low-density amorphous InGaZnO<sub>4</sub> (5.53 g/cm³), In atom (neighbours O at 2.07, 2.09, 2.16, 2.17 and 2.21 Å; nearest metal Ga at 3.00 Å; 5.84 Å from the defect) at an O vacancy holding one H (charge 0; as H on metal; the missing O was bonded to 1 In, 1 Ga and 1 Zn; nearest metals Ga at 1.7 Å, Zn at 2.2 Å, In at 2.6 Å, Zn at 3.1 Å and Zn at 3.5 Å)
functional: LAK on r2SCAN geometries
remark: a learned potential made the glass; this form is never the stable one in HSE06
s-projected atomic spin population (PAW sphere): 0.005 electrons
p-electron spin moment of the atom within its PAW sphere: 0.003 electrons
on-site d spin population (PAW sphere): 0.001 electrons